First-principles data

crystal, symmetry, method, result
Lu(SeO3)F, P21/m, HSE06, "electronic permittivity 2.73; lowest optical vibration at Γ 49 cm⁻¹; highest vibration at Γ, with the longitudinal shift 934 cm⁻¹"
Na4LiMg2AlF12, P21, r²SCAN, "electronic permittivity 1.90; lowest optical vibration 74 cm⁻¹; highest vibration at Γ, with the longitudinal shift 676 cm⁻¹; polar coupling factor 1/ε∞ − 1/ε0 0.386"